DFT results

Pb2Cs2Te2Se in C2/m by r2SCAN → non-SOC r2SCAN band gap 0.84 eV
KIn5Br6 in C2/m by r2SCAN → non-SOC r2SCAN band gap 1.81 eV
SnPaRbS4 in Imma by r2SCAN → non-SOC r2SCAN band gap 0.92 eV
NaGaI2 in P4/mmm by r2SCAN → non-SOC r2SCAN band gap 1.59 eV